When the C-P pair (CSi–PSi) in beta-trisilicon tetranitride (charge -3, atom: N with 1 P at 1.53 Å and 1 Si at 1.64 Å, 1.5 Å from the defect) is calculated with r²SCAN, the ground-state q_Bader(N) is -2.16 e and the defect-induced change in the Bader charge on nitrogen is 0.15 e.
We ran r²SCAN on the Al-F pair (AlGa–FN) in wurtzite gallium(III) nitride (charge +2, atom: N with 1 Al at 1.85 Å and 3 Ga at 1.96 to 1.98 Å, 1.8 Å from the defect) and found that its ground-state q_Bader(N) is -1.83 e and its defect-induced change in the Bader charge on nitrogen is -0.22 e.
When an N atom (in a molecule with no bond to the surface; bonded to C and N; accepting an H bond from O) of intact adsorbed 1,2,4-triazole on α-cristobalite SiO2 (101) with silanol number αOH = 4.9 nm⁻² (single silanols) (adsorbed at a surface density of 0.61 × 10¹⁴ per cm²) is calculated with r²SCAN on r²SCAN+rVV10 geometries, the Bader atomic charge q(N) in the electronic ground state is -0.73 e, the Bader charge on N in the core-hole state, including the charge of the hole is -0.74 e and the Bader electrons gained by the adsorbate upon core-hole creation (overestimates the charge transfer) is 0.12.
We ran r²SCAN on interstitial Al in wurtzite AlN (P63mc) (charge -1, atom: N with 4 Al at 1.82 to 1.87 Å, 3.4 Å from the defect) and found that its ground-state q_Bader(N) is -2.43 e and its defect-induced change in the Bader charge on nitrogen is -0.03 e.